Ga2 O4 Pb1 in Cc, #9, under biaxial strain of -0.75% in the (001) plane
functional: PBE0@PBE
calculated energy band gap: 5.49 eV

B3 N4 Sc1 in Amm2, #38
functional: DFT-LDA
calculated energy band gap: 0.16 eV

ordered Ba0.25Sr0.75Pb in Cm, #8, (001) biaxial strain, ε_∥ = +1%, ε_⊥ = 0
functional: DFT (PBE)
calculated energy band gap: 0.00 eV

rock-salt SrSe in Fm-3m
functional: HSE06@PBE
calculated energy band gap: 3.08 eV
observed: band gap = 3.81 eV (NaCl type, single crystal, 2 K, indirect, X conduction band to Γ valence band)

Pb3 Sr4 in I-43d, #220
functional: DFT (PBE)
calculated energy band gap: 0.00 eV

Cs2 F6 Mn1 Tl1 in Fm-3m, #225
functional: DFT (PBE)
remark: doubtful
calculated energy band gap: 0.00 eV

Nb1 Se5 Ta1 in Pmn2_1, #31
functional: HSE06@PBE
calculated energy band gap: 1.56 eV

ordered Ge0.2Si0.8C in I-4m2, #119
functional: PBE0
calculated energy band gap: 2.94 eV

ordered InSe0.5S0.5 in R3m, #160, under biaxial strain of -0.75% in the (0001) plane
functional: SCAN
calculated energy band gap: 0.89 eV

NiCoSi4 in R-3m
functional: DFT-LDA
calculated energy band gap: 0.00 eV

Ag1 Br2 Cu1 in R3m, #160, uniaxial [0001] strain of -3%
functional: DFT-LDA
calculated energy band gap: 0.27 eV

Cd2 La1 Na1 P4 Zn2 in Pm, #6, uniaxially strained by +3% along [010], zero transverse strain
functional: HSE06@PBE
calculated energy band gap: 1.18 eV